First-principles data

rutile (TiO2), Mo-for-Ti substitution, net spin moment: 0 μB for charge +2, 1 μB for charge +1 | HISS (remark: depends on the cell's size; such values missed their lab check) | vertical emission energy for recombination of a conduction band electron with the defect in charge state +2: 0.51 eV | Franck-Condon photoionization energy for electron release from charge +1: 2.89 eV
hydroxylated (101) face of α-cristobalite SiO2 with 4.9 OH nm⁻² present as single silanols, band of the O-H stretch of hydrogen-bonded OH bonded to La and Si (the lower in wavenumber of 2 such; one mode per cell) at the reacting site before the step La-O-H* + Hf(NMe2)4 → La-O-Hf(NMe2)3* + HNMe2 (earlier: LaCp3 binds at O-H and loses Cp as CpH, then H2O replaces the grafted group's Cp with OH, releasing CpH (twice)), simulation cell of 1.6 nm² | r2SCAN+rVV10 (remark: such values missed their lab check in r2SCAN+rVV10; other bonds also changed, which the equation doesn't show) | harmonic normal-mode frequency: 2982 cm^-1 | ω_harm (D in place of H): 2178 cm^-1
unsupported (101) nanosheet comprising 8 cationic layers of orthorhombic Pca21-HfO2, polar axis along c, 2 O per surface replaced by 2 F each, per 36 Å² cell | r2SCAN+rVV10 (remark: not checked against measurements; the bare film is only metastable; it may have no barrier to the lower form; only metastable) | ionisation energy change ΔIE from the bare film (bulk band-edge reference, two-face average): 2.42 eV
periclase (MgO), Tc-for-Mg substitution, charge 0, spin 1/2, about D4h symmetry, nucleus: Tc with 6 O at 2.15 to 2.21 Å, part of the defect and with the most spin | HSE06 (remark: transition-metal guests' couplings missed their lab check; the orbital term is left out, and may be large) | isotropic ⁹⁹Tc hyperfine coupling a: -361 MHz | ⁹⁹Tc dipolar hyperfine constant b (A∥ = a + 2b): -132 MHz
hexagonal La2O3, Hf-for-La substitution next to a N-for-O substitution, charge 0, O site (CN = 4), C3v | PBEsol at r2SCAN's lattice | N–Hf bond length at the defect: 1.959 Å
rhombohedral perovskite AlLaO3, Ga in an interstitial position, lowest-energy structure on the migration pathway | HSE06 (remark: rough, as the host's stress is far from linear; a rival form or path lies close; not checked against measurements) | lowest eigenvalue of the elastic dipole tensor in charge state +1, with the Fermi level at the VBM (positive for lattice expansion): 21.2 eV | elastic dipole tensor, middle principal component, q = +1, E_F at VBM, positive if the defect expands the lattice: 23.4 eV | largest principal elastic dipole component, q = +1, Fermi level referenced to and set at the VBM (positive sign for lattice dilation): 41.7 eV
wurtzite AlN [No. 186], Hf-for-Al substitution next to a Mg-for-Al substitution, charge -1, spin 1/2, about Cs symmetry, nucleus: N with 4 Al at 1.87 to 1.90 Å, 3.55 Å from the atom with the most spin | HSE06 (remark: the sign means little, as η is near 1) | ¹⁴N nuclear quadrupole coupling constant: 0.12 MHz | η_Q: 0.91
amorphous HfAl2O5, one Ar atom, at one cell's lowest site, centred 2.03 Å from the nearest atom of the undisturbed glass, closest contact Ar to O 2.67 Å | r2SCAN+rVV10 (remark: not checked against measurements; a learned potential made the glass; bonds of the glass change) | binding energy of the dissolved species in the host (free gas as zero, negative if bound): 1.44 eV | E_sol(with ZPE) − E_sol(without ZPE): 0.04 eV
InP(110) surface carrying 4.1 adsorbed oxygen atoms per nm², with no adsorbates beforehand, cell area 1.47 nm² | r2SCAN+rVV10 (remark: a rebuilt layer, which a real surface needn't reach) | mean QTAIM charge of added O bound to 1 In and 1 P: -1.51 e | avg. O–In bond length, added O coordinated by 1 In and 1 P atoms: 2.214 Å | O–P bond length averaged over added O with 1 In and 1 P neighbours: 1.508 Å
atomic H adsorbed on Mo(321) precovered with 2.7 CH2CHCH2 per nm², 1.11 nm² cell | rev-vdW-DF2 (remark: this method missed its lab check on clean surfaces) | formation energy with H2(g) as the reference state: -0.73 eV | ΔΔE_ads vs. clean surface (positive = weaker binding): 0.04 eV
Ta substituting for Si at the (112)[1-10] symmetric tilt grain boundary in C11b WSi2, one solute atom per 0.82 nm² | r2SCAN (remark: not checked against measurements) | Rice-Wang ΔW_sep per solute, most favorable free-surface site on either side of the fracture (< 0 embrittling): 0.41 eV | change in the Griffith work of interfacial separation due to the solute (most stable site on either fracture surface): 0.08 J/m2 | free-surface segregation energy ΔE_seg^FS in WSi2, relative to the solute on a substitutional bulk site, for the most stable site on either fracture surface (negative = segregation favored): -1.98 eV
TiN(111) terminated by a full O layer occupying the next N lattice sites, with one O in three bearing H, reaction O-H* + Si2Cl6 → O-Si(SiCl3)Cl2* + HCl (first ligand exchange; SiCl3 = trichlorosilyl), surface supercell of 0.93 nm² | RPBE//r2SCAN+rVV10 (remark: r2SCAN+rVV10 missed its lab check on barriers) | activation barrier relative to the adsorbed state: 1.27 eV | apparent barrier referenced to separated reactants: 1.71 eV | reverse barrier from the adsorbed products: 0.76 eV | overall kinetic barrier for reaction and desorption (largest cumulative climb between any state and a later one): 1.71 eV
InAl3P4 [P-43m], Ru on Al's site, an ordered alloy | HSE06 (remark: a charge may not be stable) | minimum stable charge state: -2 e
diamond cubic Si, substitutional Au dopant next to vanadium in an interstitial position, charge -1, spin 3/2, about C3v symmetry, nucleus: Si with 4 Si at 2.35 to 2.36 Å, 6.09 Å from the atom with the most spin, mean of 6 alike | HSE06 (remark: sensitive to the k-mesh) | site spin magnetisation (Voronoi-cell integration): -0.007 electrons | N_s↑ − N_s↓ in the atom's PAW sphere: -0.001 electrons | p-orbital spin population in the atom's PAW sphere: -0.003 electrons
O-doped 4H-SiC (P6₃mc, 1.3×10²¹ cm⁻³, 2.78% of Si sites substituted), ordered neutral dopant array, h-type site with 4 carbon neighbours, undoped r2SCAN cell, mirror (m) site symmetry, no spin-orbit coupling | LAK on r2SCAN geometries (remark: not checked against measurements; another form is close in energy, and other methods may prefer it) | computed mean energy of the second-lowest minority-spin in-gap impurity band relative to the VBM: 2.81 eV | computed E_min − E_VBM of the second-lowest minority-spin in-gap impurity band: 2.53 eV | computed top edge of the second-lowest spin-minority impurity band in the band gap relative to the valence band maximum: 3.15 eV | band filling of the second-lowest minority-channel impurity band inside the gap: 0.0 % | localization on O of the next-to-lowest minority-spin impurity band in the gap: 10 % | weight of the second-lowest minority-spin in-gap impurity band on the atoms neighboring O: 51 %
CF2 adsorbed on bare Nb(110), coverage 0.81 per nm², intact | rev-vdW-DF2 (remark: the same calculation in r2SCAN+rVV10 missed its lab check; at best metastable, as a reacted form is lower in r2SCAN+rVV10) | adsorption energy (negative if bound): -2.53 eV
fluorine-on-oxygen substitutional defect in amorphous indium-gallium-zinc oxide (In:Ga:Zn molar ratio of 1:4:1), former O site (originally 2 × Zn at 1.96/1.98 Å, 1 × Ga at 2.02 Å, 1 × In at 2.17 Å) | HSE06 (remark: a learned potential made the glass; not checked against measurements; one site in one model) | Fermi level, counted upwards from the conduction band minimum, at which the ion takes two electrons and parts into a neutral O vacancy and a distant ion (charge +1): 0.29 eV
α-Al2O3 [R-3c], C on Al's site next to Y on Al's site, charge +2, spin 1/2, about C1 symmetry, nucleus: O with 4 Al at 1.88 to 2.05 Å, 2.34 Å from the atom with the most spin | HSE06 | ¹⁷O HFC principal value A_ii (lowest in magnitude): 1.61 MHz | ¹⁷O A-tensor eigenvalue of intermediate magnitude: 1.81 MHz | ¹⁷O principal hyperfine coupling constant (largest in magnitude): -115 MHz | core-polarization contribution to the ¹⁷O isotropic hyperfine coupling constant: 32.5 MHz
C2H6 on clean Ti(0001), molecular adsorption, coverage 0.84 nm⁻² | r2SCAN+rVV10 (remark: the slab's magnetism is unchecked; the slab's magnetism is probably much exaggerated) | Δφ upon adsorption: -0.30 eV | absolute value of the Hirshfeld magnetic moment on the adsorbate: 0.27 Bohr magnetons
single Ni adatom on 3% biaxially tensile-strained Ru(0001) | r2SCAN+rVV10 (remark: the program warned about an electronic state) | energy of the hcp hollow relative to the fcc hollow: -0.217 eV
bare GaSb(110), etch step (*Cl)(*SbH)GaCl2 → the surface without it + GaCl3(g) (GaCl3 leaving; once the site has reacted with 3 HCl), 1.58 nm² cell | RPBE//r2SCAN+rVV10 (remark: not checked against measurements; no saddle was found) | E_act: 0.40 eV
polar orthorhombic (Pca21) Hf0.75Zr0.25O2 with Ga on 6.25% of the cation sites and compensating vacancies on 1.56% of the O sites, fully relaxed, one Hf23Zr7Ga2O63 SQS, lowest unconstrained polarization switching pathway found for 32 f.u. | r2SCAN+rVV10 (remark: not checked against measurements; the saddle is unconfirmed) | energy barrier for polarization reversal: 30.5 meV per formula unit
beta-Si3N4 [P63/m], vanadium (V, which isn't a vacancy) on Si's site, charge -2, spin 3/2, about Cs symmetry, nucleus: Si with 4 N at 1.64 to 1.75 Å, 3.14 Å from the atom with the most spin | r2SCAN on HSE06 geometries (remark: the isotropic part lacks core polarization) | ²⁹Si Fermi contact term: -7.86 MHz | axial spin-dipolar term b of the ²⁹Si A-tensor (A∥ = a_iso + 2b): 0.51 MHz
a free-standing (001) film of 6 cation layers cut from monoclinic (P21/c) Hf0.5Zr0.5O2, Hf and Zr in alternate planes, 2×1 cell, bare, doped with 1 Ge for Hf per 53 Å² cell, dopants in the second cation layer at the face with the lower vacuum level before doping | r2SCAN+rVV10 (remark: not checked against measurements) | E_sol (from rutile GeO2, releasing m-HfO2): 0.556 eV per Ge | doping-induced shift in the vacuum-level offset (high-E_vac side minus low-E_vac side, as assigned before doping): -0.12 eV
amorphous indium-zinc oxide (5:1 In:Zn), metal with the most spin at an O vacancy holding one H (charge 0; with one electron trapped on metals) | HSE06 on r2SCAN geometries (remark: not checked against measurements; a learned potential made the glass; this method's Ga and In couplings were 30 to 70% too small in two measured radicals; the isotropic part lacks core polarization; such forms are almost never the stable ones; most sites may ionize in a larger cell; some sites ionize in HSE06; some sites have a separate and much higher structure than the next lower charge's) | isotropic ¹¹⁵In hfcc, mean across 7 sites where it is In: 3013 MHz | minimum isotropic ¹¹⁵In hyperfine coupling constant among 7 sites where that atom is In: 1282 MHz | isotropic hyperfine coupling constant (hfcc) of indium-115, maximum for the 7 sites in which that atom is indium: 4424 MHz | 1σ of the isotropic ¹¹⁵In HFC over 7 sites where that metal is In: 1172 MHz
gaseous B(OMe)2, name: dimethoxoboron | G0W0@ωB97X-D3(BJ)//ωB97X-D3(BJ) (remark: not checked against measurements) | negative of the energy of occupied level 7 relative to vacuum, counted from the highest, degenerate levels grouped: 15.2 eV | negative of the energy of occupied level 8 relative to vacuum, counted from the highest, degenerate levels grouped: 15.3 eV | negative of the energy of occupied level 9 relative to vacuum, counted from the highest, degenerate levels grouped: 16.0 eV | negative of the energy of occupied level 10 relative to vacuum, counted from the highest, degenerate levels grouped: 16.2 eV | negative of the energy of occupied level 11 relative to vacuum, counted from the highest, degenerate levels grouped: 16.4 eV | negative of the energy of occupied level 12 relative to vacuum, counted from the highest, degenerate levels grouped: 17.1 eV
zinc-blende GaAs, Mg-for-Ga substitution next to H in an interstitial position, lowest-energy structure taken separately for each charge | HSE06 | V_rel (q = 0): 16.5 Å3 | lowest (most negative or least positive) strain derivative of the formation energy among defect orientations, (001) biaxial tension, q = 0: -91 meV/% | (dE_f/dε_∥)_max over orientations, (001) biaxial strain, tension positive, q = 0: -75 meV/% | dE_f/dε for uniaxial stress ∥ [110] (ε > 0 in tension, q = 0, min. over orientations): -45 meV/% | rate of change of the formation energy with uniaxial-stress tensile strain along [110], q = 0, highest value over orientations: -28 meV/%
a Se vacancy with added H near the interface of amorphous Al2O3 on monolayer WSe2, 1.6 Å into the monolayer WSe2 from interface 1 | r2SCAN+rVV10 (remark: one site in one model; shallow levels aren't counted; the passivant doesn't stay bonded at the defect; includes a wider rearrangement of the stack; the defect moves or rebonds away from this site; its depth differs with its charge) | energetically favored charge state with E_F at the top of the valence band of monolayer WSe2: 1 e | energetically most favourable defect charge with the Fermi level at the CB edge of a single WSe2 layer: -1 e
aqueous In–O bond breaking by the HF2⁻ ion in a silicate of indium modeled as the cluster [In(OH)3-OSi(OH)3]⁻, microsolvated by 3 extra waters, 1 mol/L etchant, metal binds the entering ligand first | PBE0-D3(BJ)/SMD//B3LYP-D4 (remark: this method missed its lab check; continuum solvation is poor at so high a charge; includes the metal's uptake of water; the metal may hold too few waters; forms with a further bridge, which can be much lower, were left out) | Gibbs free energy of association of the separated reactants into the reactant complex at 25 °C: -7.0 kJ mol⁻¹ | TS3 free energy relative to infinitely separated reactants (In–O scission with 2 H transfers, T = 25 °C): 1.0 kJ mol⁻¹
non-polar orthorhombic (Pbcn) HfO2 with Ba on 6.25% of the cation sites and Mo on 6.25% of the cation sites, stress-free, one quasi-random Hf28Ba2Mo2O64 cell | r2SCAN+rVV10 | cell volume normalized per cation site: 36.47 Å3
(110) surface of tungsten with a 2×1 superstructure of oxygen in threefold hollows at half-monolayer coverage, N atom (in C6H18N3Ti; bonded to 2 C and Ti; one of 2 alike) of the adsorbed product of the step Ti(NMe2)4 → Ti(NMe2)3* + NMe2*, adsorbate coverage of 0.88 per nm² | r2SCAN ΔSCF on r2SCAN+rVV10 geometries (remark: not checked against measurements; the product may have lower forms) | N 1s BE shift vs. N bonded to 2 C and Ti in Ti(NMe2)4(g) (adsorbate-free surface WF added): 0.07 eV | initial-state part of the N 1s shift (relative to N bonded to 2 C and Ti in gaseous Ti(NMe2)4, after adding the adsorbate-free surface's work function): 1.73 eV | final-state (screening) part of the N 1s shift (relative to N bonded to 2 C and Ti in gaseous Ti(NMe2)4, after adding the adsorbate-free surface's work function): -1.66 eV
Cu [No. 225], substitutional Zr-S pair (both on Cu sites), 108 atoms in the defect-free supercell | PBEsol on rescaled r2SCAN geometries (remark: not checked against measurements; only an order of magnitude, with no vibrational entropy) | base-10 logarithm of the mass-action constant for pair formation at 100 °C (dilute solution, concentrations per host atom): 7.4 | base-10 logarithm of the mass-action constant for pair formation at 400 °C (dilute solution, concentrations per host atom): 4.6